- Fe$_2$Ge, (110) slab, thickness ≈ 11 Å, Mn substituted for the outermost Fe: r2SCAN meta-GGA (remark: doubtful) WF 4.11 eV